{"compound": "Eu6OsO12", "space_group": "R-3, no. 148", "method": "r²SCAN", "number of electrons in occupied 2p states per O atom": 4.8, "centroid of the occupied O 2p PDOS (E_F = 0) [eV]": -3.05}
{"compound": "Sb8Se9", "space_group": "R-3m, no. 166", "method": "r2SCAN+rVV10", "remark": "metallic, and in good metals electrons carry most of the heat", "ratio of bulk to shear moduli (K/G)": 1.67, "v_l [km s⁻¹]": 3.27, "shear wave velocity [km s⁻¹]": 1.89, "average sound speed v_avg [km s⁻¹]": 2.09, "Debye temperature T_D [K]": 206, "κ_ph,min [W/m-K]": 0.43}
{"compound": "Ca6AuBi5", "space_group": "Cmmm, no. 65", "method": "r2SCAN+rVV10", "C_abs/V of a small sphere in water (400–700 nm) [μm²/μm³]": 31, "C_abs/V of a small sphere in water (700–1350 nm) [μm²/μm³]": 6.3}
{"compound": "Ac3O4Br", "space_group": "Cmcm", "method": "r²SCAN", "theoretical VBM–CBM gap [eV]": 3.45}
{"compound": "LiTlPtF6", "space_group": "P-31c, no. 163", "method": "r²SCAN", "principal EFG component V_zz at the Li site [×10²¹ V/m²]": 0.00, "principal EFG component V_zz at the Tl site [×10²¹ V/m²]": -10.3, "(V_xx − V_yy)/V_zz at the Tl site": 0.00, "principal EFG component V_zz at the F site [×10²¹ V/m²]": 20.9, "(V_xx − V_yy)/V_zz at the F site": 0.16}
{"compound": "TaCoNi2", "space_group": "Pmmn, no. 59", "method": "r²SCAN", "average QTAIM charge of Ta [e]": 1.32, "average QTAIM charge of Co [e]": -0.30, "average QTAIM charge of Ni [e]": -0.51}
{"compound": "NaAcSe2", "space_group": "I41/amd, no. 141", "method": "r2SCAN+rVV10", "volume [Å³/atom]": 30.3}
{"compound": "Nb2V3Ni", "space_group": "R-3m, no. 166", "method": "r²SCAN", "shear modulus of elasticity [GPa]": 74.8, "E [GPa]": 200, "Poisson's coefficient ν": 0.34, "ρ [g cm⁻³]": 7.60, "bulk modulus under hydrostatic loading [GPa]": 201, "universal elastic anisotropy (A_U)": 0.11}